Relaxed structures from a DFT study of the aqueous oxidation of the In-As bond of In(OH)2(H2O)-AsH2 (a cluster model of InAs) by H2O2; 1 further explicit water, multistep oxidation

They can include metastable forms and fragments. Learned potentials proposed many of the starting structures.

The reactants' complex (1 As, 10 H, 1 In and 6 O atoms, singlet), relaxed in B3LYP-D4 in a continuum of water:
18
pbc="F F F"
O -0.107 -1.462 1.106
In -1.246 -0.254 -0.462
O 0.419 -0.345 -1.733
O -0.813 1.657 0.275
As -3.595 -1.307 -0.703
O 2.354 -0.451 0.897
O 2.703 -0.463 -0.504
O 1.572 2.027 1.3
H 0.843 -1.147 1.102
H 0.332 -1.083 -2.356
H 2.146 0.521 1.073
H -1.538 1.991 0.824
H -3.098 -2.262 -1.786
H -4.007 -0.252 -1.727
H 1.8 -0.443 -0.978
H -0.43 -1.344 2.015
H 0.644 1.936 0.912
H 2.022 2.681 0.745

An intermediate (1 As, 10 H, 1 In and 6 O atoms, singlet), relaxed in B3LYP-D4 in a continuum of water:
18
pbc="F F F"
O 1.279 -0.397 2.117
In 0.845 -0.863 0.136
O 2.658 -1.348 -0.708
O 0.614 1.233 -0.54
As -1.4 -2.05 -0.486
O -1.814 1.444 -1.5
O -2.579 -1.019 -1.175
O 0.979 2.262 1.94
H 0.637 -0.817 2.709
H 2.512 -1.797 -1.554
H -0.314 1.383 -0.913
H 0.712 1.807 0.267
H -2.001 -2.728 0.722
H -1.164 -3.211 -1.424
H -1.802 1.616 -2.454
H -2.122 0.48 -1.401
H 1.826 2.704 2.107
H 1.134 1.299 2.157

An intermediate (1 As, 10 H, 1 In and 6 O atoms, singlet), relaxed in B3LYP-D4 in a continuum of water:
18
pbc="F F F"
O -0.073 1.14 -1.919
In -0.88 -0.138 -0.097
O -2.609 -0.661 -1.085
O -0.78 1.688 0.908
As 1.412 -1.421 0.061
O 1.755 2.141 -0.194
O 2.734 -0.331 0.145
O -1.897 -1.12 1.793
H 0.706 1.6 -1.5
H -2.505 -0.469 -2.029
H -0.942 1.554 1.854
H -1.292 -1.185 2.551
H 1.656 -2.377 -1.087
H 1.492 -2.355 1.249
H 0.294 0.587 -2.627
H 0.957 2.136 0.386
H -2.199 -2.03 1.632
H 2.17 1.24 -0.041

An intermediate (1 As, 10 H, 1 In and 6 O atoms, singlet), relaxed in B3LYP-D4 in a continuum of water:
18
pbc="F F F"
O 1.787 1.244 -0.047
In -0.044 1.131 0.934
O -0.244 2.351 2.581
O -1.358 1.66 -0.584
As -0.477 -1.464 1.471
O 1.679 -0.529 -2.038
O -1.29 -2.287 0.113
O -1.081 -0.659 -1.98
H 2.513 1.072 0.571
H 0.18 1.931 3.345
H -1.283 0.213 -1.548
H -2.245 1.809 -0.222
H -1.382 -1.833 2.612
H 0.722 -2.34 1.723
H 2.072 -0.118 -2.822
H 1.784 0.146 -1.305
H -0.101 -0.632 -2.106
H -1.231 -1.696 -0.7

An intermediate (1 As, 10 H, 1 In and 6 O atoms, singlet), relaxed in B3LYP-D4 in a continuum of water:
18
pbc="F F F"
O -0.331 -1.329 -1.484
In 0.05 0.846 -0.911
O 1.876 0.353 -0.024
O -1.177 -2.101 0.93
As -0.434 2.567 -2.778
O -0.871 1.345 1.91
O -1.27 0.545 0.761
O 1.387 -0.039 2.542
H -0.654 -1.796 -0.659
H 2.543 1.03 -0.21
H -0.435 -2.395 1.48
H -1.229 -1.111 1.063
H -1.674 1.785 -3.21
H 0.467 1.808 -3.75
H -0.086 0.843 2.256
H 1.212 -0.985 2.654
H 1.654 0.067 1.579
H -1.03 -1.434 -2.15

An intermediate (1 As, 10 H, 1 In and 6 O atoms, singlet), relaxed in B3LYP-D4 in a continuum of water:
18
pbc="F F F"
O -0.761 -1.989 -1.104
In -0.037 0.306 -0.745
O 1.75 -0.455 0.057
O 0.588 2.325 0.404
As -0.539 1.252 -3.105
O -0.881 0.893 2.09
O -1.375 0.146 0.935
O 1.24 -0.68 2.643
H -1.171 -2.366 -0.308
H 1.983 -1.287 -0.383
H 0.148 3.097 0.014
H 0.073 2.103 1.222
H -1.948 0.662 -3.093
H 0.045 0.012 -3.78
H -0.155 0.3 2.431
H 1.002 -1.597 2.845
H 1.485 -0.678 1.667
H -1.447 -2.043 -1.79

An intermediate (1 As, 10 H, 1 In and 6 O atoms, singlet), relaxed in B3LYP-D4 in a continuum of water:
18
pbc="F F F"
O 1.203 0.343 -2.82
In 0.003 -0.284 -1.254
O -0.884 -1.95 -2.194
O -1.651 0.859 -0.64
As 0.916 -1.59 0.961
O 1.24 1.525 -0.164
O 0.452 -0.786 2.497
O -0.76 1.511 1.728
H 1.074 -0.265 -3.564
H -1.331 -2.49 -1.524
H -2.455 0.325 -0.733
H -1.278 1.294 0.891
H 2.397 -1.778 1.173
H 0.414 -2.987 1.218
H 0.688 1.786 0.607
H 1.292 2.313 -0.729
H -1.299 2.113 2.26
H -0.021 0.062 2.284

The products' complex (1 As, 10 H, 1 In and 6 O atoms, singlet), relaxed in B3LYP-D4 in a continuum of water:
18
pbc="F F F"
O -1.573 1.877 2.141
In -0.604 0.38 1.135
O -0.253 1.283 -0.861
O -1.703 -1.323 0.766
As 2.65 1.049 1.852
O -0.562 -2.643 -1.248
O 1.31 -0.153 1.61
O 0.833 -0.591 -2.306
H -0.912 2.51 2.463
H -1.062 1.609 -1.288
H -1.018 -2.186 -0.483
H 0.643 -0.553 -3.255
H 2.512 1.835 0.537
H 1.874 2.136 2.617
H -2.636 -1.102 0.621
H -0.009 -3.328 -0.842
H 0.155 0.599 -1.491
H 0.354 -1.398 -1.969

The products' complex (1 As, 10 H, 1 In and 6 O atoms, singlet), relaxed in B3LYP-D4 in a continuum of water:
18
pbc="F F F"
O -2.088 1.717 0.765
In -0.475 0.765 -0.093
O -0.659 2.182 -1.973
O -0.842 -0.936 -1.241
As 2.86 0.593 0.77
O -0.484 -2.906 0.477
O 1.452 1.477 0.062
O -0.39 -0.569 1.787
H -2.361 2.457 0.203
H -1.451 2.014 -2.511
H -0.575 -2.276 -0.299
H -0.367 -1.516 1.47
H 2.353 0.408 2.215
H 2.463 -0.851 0.416
H -0.361 -0.89 -2.081
H 0.381 -3.329 0.366
H 0.09 2.092 -2.586
H 0.453 -0.431 2.252
